Simulation summary

SrMg5Bi4 (P-3m1) by the RPA on the volume (on r2SCAN's orbitals) -> volume by the RPA 29.15 Å³ per atom